1. As₂Ba₃P (space group P-62m), neutral Ba-site vacancy (V_Ba) (site 1 of 2), 36 atoms per supercell, pure elements as reference: HSE06 (remark: doubtful: it includes the strain energy of another functional's geometry) E_f 4.1 eV
2. MoNi₂Si₃ (space group R3m), Re-for-Mo substitution (Re_Mo), 1/4 substitution: HSE06 (remark: doubtful: it includes the strain energy of another functional's geometry) substitution energy 0.6 eV
3. CrMo, thin (110)-oriented layer, approx. thickness 10 Å, Fe instead of the outermost Cr: WC (remark: doubtful) max. atomic spin moment ms 0.905 μ_B
4. B1 SSc, B-for-S substitution (B_S), B doping level: 3.7%: r²SCAN cell parameter a 5.204 Å, average distance from the dopant site to its 6 nearest neighbors 2.384 Å, ΔV_atom/V_atom -0.269 %
5. Ca₃Ge₂In₃Rh (space group P-62m), (10-10) slab, 12.7 Å thick: HSE06 DOS near EF (about ±0.2 eV) 0.518 states/eV per atom
6. Zr2TiGa2 (space group P4/mbm), (100) surface, 3.5 Å film: r2SCAN+D3(BJ)-ATM surface formation energy 2.3 J/m2
7. AgCu2Al2 (space group P4/mbm): PBEsol cell volume per atom 14 Å³/atom
8. Al₃Ti (space group I4/mmm), La-for-Ti substitution (La_Ti) (site 2 of 2), La doping level: 25%: r²SCAN cell parameter a 3.922 Å, c 36.48 Å, average distance from the dopant site to its 12 nearest neighbors 3.390 Å, ΔV_atom/V_atom 12.48 %
9. AgAu₂SrZn₂ (space group P-3m1), neutral antisite Au on the Ag sublattice (Au_Ag), cell size N_atoms = 36: r2SCAN+D3(BJ)-ATM (remark: doubtful) DOS near EF (about ±0.4 eV) 0.386 states/eV per atom
10. Br₂HK (space group P6₃/mmc): HSE06 cell parameter a 5.178 Å, c 12.88 Å
11. GaS (space group R-3m), W-for-Ga substitution (W_Ga), 1/14 substitution: LDA cell spin magnetic moment 1 μ_B, max. atomic spin moment ms 0.536 μ_B
12. AuSrZn₃ (space group I4mm), (100) slab, 4.3 Å thick: HISS (remark: doubtful) DOS near EF (about ±0.2 eV) 0.285 states/eV per atom